Calculated properties

At the r2SCAN + T-matrix and Boltzmann transport level, nitrogen in an interstitial position (N_i) in corundum (Al2O3) (direction-averaged, q = +3, n_def = 1e20 cm⁻³, carrier-phonon scattering not included) (remark: this method missed its lab check on dopants that give free carriers; the defect's scattering is probably a little low) shows a lattice thermal conductivity at 300 K with a boundary scattering length of 20 nm of 9.92 W m⁻¹ K⁻¹, a lattice thermal conductivity at 300 K with a boundary scattering length of 100 nm of 15.5 W m⁻¹ K⁻¹ and a lattice thermal conductivity at 300 K with a boundary scattering length of 1000 nm of 23.1 W m⁻¹ K⁻¹.
At the r2SCAN + T-matrix and Boltzmann transport level, nitrogen in an interstitial position (N_i) in wurtzite BeO (space group P63mc) (charge state -1, free-carrier scattering neglected, directionally averaged) (remark: this method missed its lab check on dopants that give free carriers; the defect's scattering is probably a little low) shows a lattice thermal conductivity κL (300 K, 1e17 defects/cm³) of 353 W m⁻¹ K⁻¹, a κ_lat(300 K) at a defect concentration of 1×10¹⁸ cm⁻³ of 347 W m⁻¹ K⁻¹, a lattice thermal conductivity (LTC) with 1 × 10^19 defects/cm^3 at T = 300 K of 303 W m⁻¹ K⁻¹, a lattice thermal conductivity κL (300 K, 1e20 defects/cm³) of 155 W m⁻¹ K⁻¹ and a lattice thermal conductivity (LTC) with 1 × 10^21 defects/cm^3 at T = 300 K of 47.1 W m⁻¹ K⁻¹.
According to r2SCAN + T-matrix and Boltzmann transport, F on C's site in 3C-SiC (space group F-43m) (charge +2, 1 unpaired electron, no free-carrier scattering, 1e20 defects/cm³) (remark: this method missed its lab check on dopants that give free carriers; leaves out scattering by the defect's spin or reorientation; may not be converged in the phonon mesh; rough, as an atom is too loosely held to be harmonic) has a lattice thermal conductivity κL at 300 K in the mass-only approximation for defect scattering of 487 W m⁻¹ K⁻¹.
According to HSE06 (partly with r2SCAN force constants) + T-matrix and Boltzmann transport, silver at the germanium position (Ag_Ge) in zinc blende GeSi (ordered model, q = -1, n_def = 1×10²⁰ cm⁻³, without phonon-carrier scattering) (remark: the same calculation in r2SCAN missed its lab check on dopants that give free carriers; rough, as its electronic state depends on the k-points; the real, disordered material conducts heat much less well; the force constants are rough) has a lattice thermal conductivity at 300 K with a boundary scattering length of 20 nm of 6.99 W m⁻¹ K⁻¹, a lattice thermal conductivity at 300 K with a boundary scattering length of 100 nm of 12.5 W m⁻¹ K⁻¹ and a lattice thermal conductivity at 300 K with a boundary scattering length of 1000 nm of 18.2 W m⁻¹ K⁻¹.